DFT results

DFT (PBEsol) gives GeHf$_3$O$_8$ [P2/m, monoclinic] a density ρ of 8.638 g/cm³, an average nearest-neighbour interatomic distance of 2.004 Å, a cell length a of 4.734 Å, a b of 3.150 Å, a lattice parameter c of 9.489 Å and a lattice angle β of the conventional cell of 90.82 °.
DFT (PBE) predicts that Ga$_8$N$_7$As [F-43m, cubic] has a density ρ of 5.800 g/cm³, an average nearest-neighbour interatomic distance of 2.015 Å, a cell length a of 9.424 Å and a ⟨d$_{NN}$⟩ (N site, 4-fold coordination) of 2.015 Å.
DFT (PBEsol) predicts that Pb$_3$MgS$_4$ [R-3m, rhombohedral] has a density ρ of 6.802 g/cm³, an average nearest-neighbour interatomic distance of 2.836 Å, a cell length a of 4.037 Å, a lattice parameter c of 40.17 Å and a ⟨d$_{NN}$⟩ (Mg site, 6-fold coordination) of 2.693 Å.
DFT (PBEsol) gives NbZnLa2O6 [P4/mmm, tetragonal] a density ρ of 6.986 g/cm³, an average nearest-neighbour interatomic distance of 2.109 Å, a cell length a of 3.943 Å, a lattice parameter c of 8.136 Å and a ⟨d$_{NN}$⟩ (Nb site, 6-fold coordination) of 1.979 Å.
DFT (PBEsol) gives rubidium hexachloroplumbate (Rb$_2$PbCl$_6$) [Fm-3m, cubic] a density ρ of 3.704 g/cm³, an average nearest-neighbour interatomic distance of 2.772 Å, a cell length a of 10.19 Å and a ⟨d$_{NN}$⟩ (Pb site, 6-fold coordination) of 2.534 Å. In experiments on it, a = 10.22 Å (K2PtCl6 type (J1_1)).
r2SCAN meta-GGA gives HfCoPdSi$_2$ [Cmme, orthorhombic] a density ρ of 9.292 g/cm³, an average nearest-neighbour interatomic distance of 2.391 Å, a cell length a of 5.373 Å, a b of 9.908 Å, a lattice parameter c of 5.371 Å and a ⟨d$_{NN}$⟩ (Pd site, 4-fold coordination) of 2.395 Å.
DFT (PBE) predicts that SiIn [Fm-3m, cubic] has a density ρ of 5.301 g/cm³, an average nearest-neighbour interatomic distance of 2.818 Å, a cell length a of 5.637 Å and a minimum In–neighbor distance d$_{min}$ of 2.818 Å.
DFT (PBE) predicts that In$_2$AlP$_2$As [P3m1, trigonal] has a density ρ of 4.285 g/cm³, an average nearest-neighbour interatomic distance of 2.518 Å, a cell length a of 4.151 Å, a lattice parameter c of 10.22 Å and a ⟨d$_{NN}$⟩ (In site, 4-fold coordination) of 2.581 Å.
r2SCAN meta-GGA gives NiAg2 [Immm] a density ρ of 10.18 g/cm³, an average nearest-neighbour interatomic distance of 2.706 Å, a cell length a of 2.797 Å, a b of 3.739 Å, a lattice parameter c of 8.562 Å and a ⟨d$_{NN}$⟩ (Ag site, 12-fold coordination) of 2.772 Å.
PBE+D3(BJ) gives PbZnSeTe [R3m, rhombohedral] a density ρ of 6.326 g/cm³, an average nearest-neighbour interatomic distance of 2.700 Å, a cell length a of 4.282 Å and a ⟨d$_{NN}$⟩ (Zn site, 4-fold coordination) of 2.640 Å.
DFT (PBEsol) predicts that Ta2Si6CGe7 [P3m1] has a density ρ of 5.409 g/cm³, an average nearest-neighbour interatomic distance of 2.310 Å, a cell length a of 3.714 Å, a lattice parameter c of 27.01 Å and a ⟨d$_{NN}$⟩ (Ta site, 4-fold coordination) of 2.537 Å.
DFT (PBE) gives BaTiTe$_3$ [Pm, monoclinic] a density ρ of 5.658 g/cm³, an average nearest-neighbour interatomic distance of 2.855 Å, a cell length a of 5.552 Å, a b of 5.387 Å, a lattice parameter c of 5.575 Å and a lattice angle β of the conventional cell of 91.09 °.